First-principles data

When tetragonal (P42/nmc) HfO2 with Al on 6.25% of the cation sites and Ta on 6.25% of the cation sites (clamped to the polar phase's (001) plane at -2% biaxial strain, in its own lowest orientation, one quasi-random Hf28Al2Ta2O64 cell) is calculated with LDA (remark: the same calculation in r2SCAN+rVV10 missed its lab check; the tetragonal cell is distorted, and is tetragonal only on average), the mean static permittivity (at fixed strain) is 24.6, the static permittivity normal to the film (at fixed strain, with its fourfold axis along the film's normal) is 18.0, the lowest principal static permittivity (at fixed strain) is 17.8, the middle principal static permittivity (at fixed strain) is 26.1 and the highest principal static permittivity (at fixed strain) is 29.9. When the gas-phase dissociative ionization e⁻ + AlEtCl2 → AlCl2⁺ + C2H5 + 2 e⁻ is calculated with r²SCAN-D4//ωB97X-D3(BJ) (remark: not checked against measurements), the thermochemical threshold energy at 0 K is 10.98 eV. We ran r2SCAN on interstitial tungsten diffusion in NbC (columbium carbide) [Fm-3m, #225] (remark: not checked against measurements) and found that its migration barrier (in all three dimensions) is 0.39 eV and its solution energy at the highest saddle (against bulk W) is 10.54 eV. We ran ωB97M-V/SMD//B3LYP-D4 on the reaction of the H2PO4⁻ anion with Al(OH)2(H2O)–NHAl(OH)2(H2O) (model compound for AlN) that cleaves the Al–N linkage in water (3 additional explicit waters, etchant concentration 1 mol/L, via initial coordination of the entering group to the metal) (remark: this method missed its lab check; includes the metal's uptake of water; the metal may hold too few waters; forms with a further bridge, which can be much lower, were left out) and found that its electronic energy of the reactant complex relative to the separated reactants is -93.9 kJ/mol, its electronic energy of the first transition state relative to the separated reactants (Al-O forms) is -70.5 kJ/mol, its electronic energy of the intermediate relative to the separated reactants (with the bond whole and a new group other than water on the metal) is -120.4 kJ/mol, its electronic energy of the second transition state relative to the separated reactants (Al-N breaks) is -68.7 kJ/mol and its electronic energy of the product complex relative to the separated reactants is -150.5 kJ/mol.